DFT results

formula; space group; system; method; result
orthorhombic K₄H₃Cl; Cmmm; S_{Cl} center, substituted fraction x = 1/8; PBEsol; "total spin moment ms of the cell 1 μ_B; maximum atom-resolved spin moment 0.426 μ_B"
In2F3; C2/m; (010) surface, 6.5 Å film; PBEsol; specific surface energy 0.28 J m⁻²
In2AsSb; I-42d; S substituting for As, 1 in 8; optB88-vdW; substitution energy -0.48 eV
In3Sn3Se8; R-3m; Te substituting for Se (next to 1 In and 3 Sn), 1 in 16; HSE06; substitution energy 0.44 eV
orthorhombic Fe₄PdNi₅; Pmmm; V_{Ni} (q = 0) center (site 2 of 3), 40-atom cell, μi = μi(pure element); PBEsol; defect formation enthalpy ΔHf 2.23 eV
trigonal NdAlSi₂; P3̄m1; -; PBEsol+SOC; "density of states within about 0.4 eV of the Fermi energy 1.628 states/eV per atom; maximum atom-resolved spin moment 2.991 μ_B; max. abs. orbital moment on a single atom 2.193 μ_B"
orthorhombic Ca₅Zn₃; Fmmm; -; HSEsol+SOC; density of states within about 0.4 eV of the Fermi energy 0.672 states/eV per atom
Pb2Cd2SnSe5; R-3m; (11-20) surface, 8.4 Å film; HSE06; CBM depth below vacuum 3.52 eV